First-principles data

amorphous Si3N4 film surface (4.3 NH2/nm² and 4.3 NH/nm²) against amorphous SiO2 film surface (4.1 OH/nm²), initial uptake of HfCl4 after the inhibitor acetylacetone (enol) (100 Pa; a layer with a one-molecule gap in each cell wherever it stays), precursor pressure at the surface 10 Pa
functional: transition-state theory on optB88-vdW//r2SCAN+rVV10 (no better than guessing on published processes)
remark: r2SCAN+rVV10 missed its lab check on sticking probabilities; first steps on ideal surfaces, not a film's selectivity; one patch of a glass that a learned potential made; the slab has a lower form; this approach missed its lab check on selectivity; uptake on Si3N4 may be too high
log10 of the uptake rate on Si3N4 over that on SiO2 (350 °C): -6.5